Calculations on Zr$_{2}$Ir in I4/mcm (+1% biaxial strain in the (001) plane) with WC yield a density of electronic states g(E) within roughly 0.2 eV on either side of the Fermi level of 1.136 states/eV per atom. Calculations on ilmenite-type manganese metastannate with mBJ yield a maximum local spin moment of 4.533 Bohr magnetons.